Computed values

r2SCAN run on Ac1 H6 Na1 Ru1 [P3m1, no. 156] finished: distance between the nearest ruthenium and hydrogen atoms = 1.70 Å, distance between the nearest sodium and hydrogen atoms = 2.37 Å, distance between the nearest actinium and hydrogen atoms = 2.56 Å
r2SCAN run on Fe1 In2 Pd9 [P4/mmm, no. 123] finished: distance between the nearest iron and palladium atoms = 2.70 Å, shortest Pd–Pd distance = 2.70 Å, distance between the nearest palladium and indium atoms = 2.81 Å
r2SCAN run on discandium carbide (Sc2C) [R-3m, no. 166] finished: distance between the nearest scandium and carbon atoms = 2.28 Å
r2SCAN run on Fe1 Ga3 Sn2 Y3 [P-62m, no. 189] finished: distance between the nearest iron and gallium atoms = 2.65 Å, distance between the nearest yttrium and iron atoms = 2.79 Å, distance between the nearest gallium and tin atoms = 2.94 Å
r2SCAN run on Au3 Ba8 Pt1 [C222, no. 21] finished: distance between the nearest barium and platinum atoms = 3.13 Å, distance between the nearest barium and gold atoms = 3.26 Å
r2SCAN run on Na5CuAs2 [P63/mmc] finished: distance between the nearest copper and arsenic atoms = 2.27 Å, distance between the nearest sodium and copper atoms = 2.92 Å, distance between the nearest sodium and arsenic atoms = 2.94 Å
r2SCAN run on Ag1 As3 O8 [C2/m, no. 12] finished: distance between the nearest arsenic and oxygen atoms = 1.62 Å, distance between the nearest silver and oxygen atoms = 2.26 Å
r2SCAN run on La4IrGa12 [Im-3m] finished: distance between the nearest iridium and gallium atoms = 2.59 Å, shortest Ga–Ga distance = 2.88 Å, distance between the nearest lanthanum and gallium atoms = 3.13 Å
r2SCAN+U run on K2 Mn1 O7 P2 [P2_1/c, no. 14] finished: distance between the nearest phosphorus and oxygen atoms = 1.51 Å, distance between the nearest manganese and oxygen atoms = 2.15 Å, distance between the nearest potassium and oxygen atoms = 2.72 Å
r2SCAN+rVV10 run on Br5 In2 Li1 Mg1 [Cmc2_1, no. 36] finished: distance between the nearest lithium and bromine atoms = 2.45 Å, distance between the nearest magnesium and bromine atoms = 2.67 Å, distance between the nearest indium and bromine atoms = 3.11 Å
r2SCAN+rVV10 run on As3 Ba2 Sr3 [P6_3/mcm, no. 193] finished: distance between the nearest strontium and arsenic atoms = 3.12 Å, distance between the nearest barium and arsenic atoms = 3.41 Å
r2SCAN+rVV10 run on Ca1 Cl6 Cu2 K2 [C2/m, no. 12] finished: distance between the nearest copper and chlorine atoms = 2.21 Å, distance between the nearest calcium and chlorine atoms = 2.70 Å, distance between the nearest potassium and chlorine atoms = 3.09 Å
r2SCAN run on Cu1 Gd2 In1 Ni1 [Amm2, no. 38] finished: distance between the nearest nickel and copper atoms = 2.44 Å, distance between the nearest nickel and indium atoms = 2.83 Å, distance between the nearest gadolinium and copper atoms = 2.89 Å, distance between the nearest gadolinium and nickel atoms = 2.89 Å
r2SCAN run on iron distannide (FeSn2) [Fm-3m, no. 225] finished: distance between the nearest iron and tin atoms = 2.77 Å
r2SCAN run on Au2 Cr1 Pd3 [Cmmm, no. 65] finished: distance between the nearest chromium and palladium atoms = 2.70 Å, distance between the nearest palladium and gold atoms = 2.74 Å, shortest Au–Au distance = 2.82 Å
r2SCAN run on Na2 Si1 Zn1 [Cmcm, no. 63] finished: distance between the nearest zinc and silicon atoms = 2.35 Å, distance between the nearest sodium and silicon atoms = 3.10 Å